First-principles data

ZnSe, pressure: 0.5 GPa / GW (G0W0@PBEsol) / theoretical minimum direct band gap 2.368 eV; vs experimental value: ZnSe (F-43m) at ambient pressure: band gap = 2.7 eV (bulk)
cubic CaF<sub>2</sub>, pressure: 20 GPa / GW (G0W0@PBE) / theoretical minimum direct band gap 11.91 eV; vs experimental value: CaF2 (fluorite, Fm-3m) at ambient pressure: smallest direct gap = 11.7 eV (single crystal, Γ15-Γ1 interband transition, above exciton peak, reflection spectra)
rock-salt MgS (Fm-3m), +1.5% uniaxial strain along [110] / GW (G0W0@PBEsol) / theoretical minimum direct band gap 5.003 eV
SiC (P-6m2, #187), biaxial ε<sub>∥</sub> = -1.5%, (0001) plane / DFT-LDA / theoretical minimum direct band gap 1.921 eV; vs experimental value: unstrained SiC (3C, F-43m): smallest direct gap = 6.0 eV (298 K)